First-principles data

Crystal & Symmetry & Functional & Computed E_gap [eV] \\
\hline
CuMnAsS4 & Imma & r2SCAN & 0.00 \\